Computed values

[r²SCAN] InGa5Al2N2P6 (Cm): volume per atom = 19 Å³ per atom